Simulation summary

## zinc-blende GaP [F-43m], N on P's site next to interstitial H, charge +1, atom: N with 1 H at 1.03 Å and 3 Ga at 2.06 Å, part of the defect
PBEsol ΔSCF on r²SCAN geometries results
remark: such values missed their lab check; one k-point can split like atoms by about 0.3 eV
core-level N 1s binding-energy shift (relative to N on P's site at charge 0): 0.78 eV

## Al3Hf [I4/mmm], free-standing 3.05 nm thick (112) film, D022 structure, 13 atomic layers, 300 K, current along [11-1]
RPBE on rescaled r²SCAN geometries results
remark: not checked against measurements
ballistic conductance per width (Fermi level shifted by -0.2 eV): 15.1 G₀/nm
ballistic conductance per width (Fermi level shifted by -0.1 eV): 14.1 G₀/nm
ballistic conductance per width (Fermi level shifted by +0.1 eV): 12.8 G₀/nm
ballistic conductance per width (Fermi level shifted by +0.2 eV): 11.5 G₀/nm

## diamond cubic Si [Fd-3m], Au on Si's site next to Sb on Si's site, charge +1, spin 1/2, about Cs symmetry, nucleus: Si with 4 Si at 2.35 to 2.37 Å, 6.07 Å from the atom with the most spin, mean of 2 alike
HSE06 results
remark: the ground state is unsure; the isotropic part lacks core polarization
principal ²⁹Si hyperfine value (smallest in size): -10.3 MHz
principal ²⁹Si hyperfine value (middle in size): -11.2 MHz
principal ²⁹Si hyperfine value (largest in size): -24.3 MHz

## β-Si3N4(0001) with 6.0 NH2 and 6.0 NH per nm², band of the antisymmetric Si-O stretch of O bonded to C and Si (one mode per cell) at the reacting site after the step N-H* + SiPh(OMe)3 → N-SiPh(OMe)2* + MeOH, 1.5 nm² cell
r²SCAN+rVV10 results
remark: not checked against measurements; the product may have lower forms
infrared intensity (per cell, field normal to the surface): 16 km/mol

## bare Ge(100), with buckled dimers (p(2×2)), O atom (bonded to C and Si; one of 3 alike) of intact adsorbed Si(OEt)4, coverage 0.78 per nm²
r²SCAN ΔSCF on r²SCAN+rVV10 geometries results
remark: not checked against measurements
core-level O 1s binding-energy shift (relative to O bonded to C and Si in gaseous Si(OEt)4): 0.08 eV
initial-state part of the O 1s shift (relative to O bonded to C and Si in gaseous Si(OEt)4): 1.33 eV
final-state (screening) part of the O 1s shift (relative to O bonded to C and Si in gaseous Si(OEt)4): -1.25 eV

## clean amorphous Al2O3 surface, C atom (in CH3O; bonded to 3 H and O) of reacted MeOH (split into CH3O (on Al) and H (on O)), coverage 0.90 per nm²
r²SCAN ΔSCF on r²SCAN+rVV10 geometries results
remark: not checked against measurements; one small patch, and a learned potential made the glass; other products may be lower
core-level C 1s binding-energy shift (relative to C bonded to 3 H and O in gaseous MeOH): -0.74 eV
initial-state part of the C 1s shift (relative to C bonded to 3 H and O in gaseous MeOH): 0.32 eV
final-state (screening) part of the C 1s shift (relative to C bonded to 3 H and O in gaseous MeOH): -1.06 eV

## interstitial H near the interface of amorphous SiO2 on β-Ga2O3(010), 1.6 Å into the amorphous SiO2 from interface 2, bonded to 1 O at charge +1, bonded to 1 Ga at charge -1, Fermi level at the VBM of β-Ga2O3, against H2 molecules
HISS results
remark: one site in one model; includes a wider rearrangement of the stack; its depth differs with its charge; not checked against measurements
formation energy (charge -1): 3.50 eV

## InAlP2 [P-4m2], interstitial Co
HSE06 results
remark: a lower state may be missing; less sure for a partly filled d or f shell; this method missed its lab check
transition level above valence band (+2/+1): 0.34 eV
transition level below conduction band (+2/+1): 1.92 eV
transition level above valence band (+1/0): 1.90 eV
transition level below conduction band (+1/0): 0.37 eV

## H_S defect in a free-standing 1T-PtS2 monolayer
r²SCAN+rVV10 results
remark: such values missed their lab check
transition level below conduction band (0/-1): 0.52 eV

## amorphous GeSe2, reaction Ge-Se + H2S → Ge-SH + H-Se of one molecule with one Ge-Se bond, at one 2.38 Å bond picked for a low product, with the attacked Ge bonded to 4 Se, and the leaving Se to 2 Ge at an angle of 81° to the bond, at the transition state
r²SCAN+rVV10 results
remark: a learned potential made the glass
Bader charge of the attacked Ge: 1.02 e
Bader charge of the leaving Se: -0.63 e
Bader charge of the molecule's S: -0.13 e
Bader charge of the transferred H: 0.15 e

## CoCp(CO)2 adsorbed on bare TiN(111), ending in Ti, coverage 1.08 per nm², intact
rev-vdW-DF2 results
remark: the same calculation in r2SCAN+rVV10 missed its lab check; partly dissociated, with a bond stretched by over 18%
adsorption energy (negative if bound): -7.69 eV

## the reaction Mo(N(CH3)2)4* → Mo(CH3NCH2)(N(CH3)2)3* + H* on Mo(321) precovered with 5.4 Si per nm², 1.67 nm² cell
RPBE//rev-vdW-DF2 results
remark: the clean surface was searched harder than the layer; it binds differently on the clean surface
energy of the transition state less that on the clean surface, both relative to the gas: 1.36 eV

## SiO2(101) (α-cristobalite, 4.9 single silanols/nm²), loss peak (mostly the O-H stretch of OH bonded to La) in the infrared difference spectrum (after less before, reacting groups only, field normal to the surface, 20 cm-1 line width) of the step La-O-H* + HfCl4 → La-O-HfCl3* + HCl (earlier: LaCp3 binds at O-H and loses Cp as CpH, then H2O replaces the grafted group's Cp with OH, releasing CpH (twice)), 1.6 nm² cell
r²SCAN+rVV10 results
remark: not checked against measurements; other bonds also changed, which the equation doesn't show; the product may have lower forms
infrared intensity lost (per cell, as that of one line of the same height): 48 km/mol

## otherwise clean AlN(11-20), reaction NH3(g) + Cl* → NH2* + HCl(g) (exchange with a surface group; the molecule's H atom bonds to the surface group's Cl atom, and the rest of the molecule stays on the surface) at a surface Al atom, a neighbouring N bears H, 1.07 nm² cell
RPBE//r²SCAN+rVV10 results
remark: not checked against measurements; a lower path may exist; no saddle was found
activation barrier (from the adsorbed state): 2.20 eV

## HfAl2O5 in non-crystalline form, reaction Hf-O + H2 → Hf-H + H-O of one molecule with one Hf-O bond, at one 1.93 Å bond picked for a low transition state, with the attacked Hf bonded to 7 O, and the leaving O to 2 Hf at an angle of 150° to the bond, with the molecule beside it, before it reacts
r²SCAN+rVV10 results
remark: a learned potential made the glass
Bader charge of the attacked Hf: 2.61 e
Bader charge of the leaving O: -1.24 e
Bader charge of the molecule's attacking H: 0.01 e
Bader charge of the transferred H: -0.02 e

## BN [F-43m], interstitial Si, charge +2, no free-carrier scattering, 1e20 defects/cm³
r²SCAN + T-matrix and Boltzmann transport results
remark: this method missed its lab check on dopants that give free carriers; the defect's scattering is probably a little low
mean phonon-defect scattering rate (3 THz): 16 ns⁻¹
mean phonon-defect scattering rate (4 THz): 310 ns⁻¹
mean phonon-defect scattering rate (6 THz): 180 ns⁻¹
mean phonon-defect scattering rate (8 THz): 260 ns⁻¹
mean phonon-defect scattering rate (12 THz): 280 ns⁻¹
mean phonon-defect scattering rate (16 THz): 230 ns⁻¹